Calculated properties

pristine Mo(110), methanesulfonic acid adsorbed, supercell area of 1.12 nm² | r2SCAN+rVV10 (remark: a lower, reacted state exists) | shortest distance from the molecule's O to the surface's Mo: 2.32 Å | percentage elongation of the most stretched O-H bond of the adsorbate: 7 % | Bader charge of the adsorbate: -0.18 e